DFT results

When rhombohedral MnO3Zr in R3c (-3% biaxial strain in the (0001) plane, other dimensions held) is calculated with r2SCAN (remark: doubtful), the hole eff. mass (directional harmonic avg.) is 5.827 mₑ.
We ran r2SCAN on monoclinic Cd2MgO6Zn3 in Cm and found that its hole eff. mass (directional harmonic avg.) is 0.576 mₑ.
When trigonal Al5As6Ga in P3m1 is calculated with r2SCAN, the hole eff. mass (directional harmonic avg.) is 0.248 mₑ.
When monoclinic Pt2S7SeSn2 in Cm (+3% uniaxial strain along [100], other dimensions held) is calculated with PBE+D3(BJ), the hole eff. mass (directional harmonic avg.) is 0.677 mₑ, the E(ε) − E(0) is 1.828 meV/atom and the axial stress under uniaxial loading (tensile positive) is 0.970 GPa.
We ran LDA on monoclinic ordered Sc0.5In0.5N in Cm (remark: doubtful) and found that its hole eff. mass (directional harmonic avg.) is 0.611 mₑ.
When trigonal ordered GaSe0.75S0.25 in P3m1 (-4.5% biaxial strain in the (0001) plane) is calculated with LDA, the hole eff. mass (directional harmonic avg.) is 0.374 mₑ.
When trigonal Ge2SbScTe5 in P3m1 is calculated with SCAN, the hole eff. mass (directional harmonic avg.) is 0.104 mₑ.
We ran PBE on orthorhombic CuKS3Zr in Cmcm (+1% biaxial strain in the (100) plane) (remark: doubtful) and found that its hole eff. mass (directional harmonic avg.) is 0.553 mₑ.
When tetragonal LaTaO4 (lanthanum tantalate) in P-4m2 (on the lattice of LuTaO4) is calculated with AM05 (remark: doubtful), the hole eff. mass (directional harmonic avg.) is 1.010 mₑ.
When Li2ZrWO6 in P4/m is calculated with PBEsol (remark: doubtful), the hole eff. mass (directional harmonic avg.) is 0.565 mₑ.
We ran PBE on zinc-blende aluminium phosphide in F-43m (-0.8% biaxial strain in the (111) plane) and found that its hole eff. mass (directional harmonic avg.) is 0.352 mₑ, its E(ε) − E(0) is 1.608 meV/atom and its mean in-plane stress (negative in compression) is -1.510 GPa.
We ran revPBE on matlockite (PbFCl) in P4/nmm (at 2 GPa) (remark: doubtful) and found that its hole eff. mass (directional harmonic avg.) is 0.913 mₑ.
We ran PBEsol on orthorhombic zinc silicon nitride (at 5 GPa) (remark: doubtful) and found that its hole eff. mass (directional harmonic avg.) is 1.196 mₑ.
We ran LDA on fluorite calcium fluoride (+1% biaxial strain in the (111) plane) and found that its hole eff. mass (directional harmonic avg.) is 1.822 mₑ, its E(ε) − E(0) is 1.125 meV/atom and its mean in-plane stress (negative in compression) is 1.495 GPa.
When MgCdGe2O4 in Pm (on the lattice of MgCdSn2O4) is calculated with PBE, the hole eff. mass (directional harmonic avg.) is 1.059 mₑ.
When rhombohedral Al2In3N7Sc2 in R3m (+1.5% uniaxial strain along [0001]) is calculated with r2SCAN, the hole eff. mass (directional harmonic avg.) is 0.606 mₑ, the E(ε) − E(0) is 3.019 meV/atom and the axial stress under uniaxial loading (tensile positive) is 6.151 GPa.